Simulation summary

Crystal & Space group & System & Method & Remark & Result \\
\hline
Zr2W3Os & R-3m & - & DFT-r2SCAN & - & magnetic moment 0.00 Bohr magnetons per atom \\
YInS$_{2}$ & R$\bar{3}$m & - & DFT-r2SCAN & - & electronic contribution to the dielectric constant from r2SCAN 7.47 \\
Ti4Co4SnSb3 & P-43m & - & DFT-r2SCAN & - & ρ 7.49 g cm⁻³; cohesive energy 4.60 eV per atom; electronic DOS g(E$_{F}$) 0.883 per eV per atom \\
BaSr$_{2}$Ge$_{4}$Se & I4/mcm & - & r2SCAN+rVV10 & - & formation enthalpy -1.05 eV per atom \\
Bi$_{2}$InTe$_{3}$ & P$\bar{3}$m1 & - & r2SCAN+rVV10 & - & formation enthalpy -0.20 eV per atom \\
Ni$_{3}$CoTe$_{8}$(011) surface & Pmma & - & the study of adsorption in HSE06 (starting from r2SCAN's structures) & - & HSE06-calculated oxygen adsorption energy ΔE_O 1.69 eV \\
Sr$_{2}$Ni$_{2}$BN$_{3}$ & P4/mmm & neutral N vacancy (V$_\text{N}$), under nitrogen-rich conditions & DFT-r2SCAN & - & E$_{f}$ 2.04 eV \\
BaZn(PO$_{4}$)F & Cc & - & DFT-r2SCAN & - & ρ 4.71 g cm⁻³; energy above the convex hull of competing phases 29 meV/atom; cohesive energy 5.19 eV per atom \\
Sr$_{4}$TiO$_{6}$(01$\bar{1}$2) surface & R$\bar{3}$c & - & DFT-r2SCAN & on (01−12), C next to Sr, H to O & E$_{ads}$(dissociated CH$_{4}$, adjacent fragments, r2SCAN) -0.21 eV \\
Y$_{5}$Pd$_{14}$ & P4/m & - & DFT-r2SCAN & - & magnetic moment 0.00 Bohr magnetons per atom \\
Th2CmO6 & Immm & - & DFT-HSE06 & - & computed minimum direct band gap 1.59 eV \\
Cs$_{8}$Zn$_{11}$GeS$_{16}$ & P1 & - & DFT-r2SCAN & - & ρ 4.15 g cm⁻³; energy above the convex hull of competing phases 40 meV/atom; cohesive energy 3.13 eV per atom \\